Task: estimate the PBEsol on HSE06 geometries result for the Ta-Sr pair (Ta$_{\mathrm{Hf}}$–Sr$_{\mathrm{Hf}}$) in o-hafnium oxide (space group #29) (charge 0, spin 1/2, about C1 symmetry, nucleus: Hf with 7 O at 2.01 to 2.31 Å, 2.08 Å from the atom with the most spin) (remark: this charge is never the stable one; the electron may be partly the host's own; the isotropic part lacks core polarization).
Answer: A$_{iso}$(¹⁷⁷Hf) -17.4 MHz and ¹⁷⁷Hf dipolar HFC A$_{dip}$ (A∥ = A$_{iso}$ + 2A_dip) -0.75 MHz

Task: estimate the r2SCAN+rVV10 result for an O atom (bonded to O, and to Pt of the surface) of intact adsorbed O2 on clean Pt(111) (surface coverage 0.94 nm⁻²).
Answer: oxygen–oxygen bond length 1.39 Å, oxygen–platinum bond distance to the surface 2.00 Å and vertical position with respect to the top non-H surface atom prior to adsorption 1.8 Å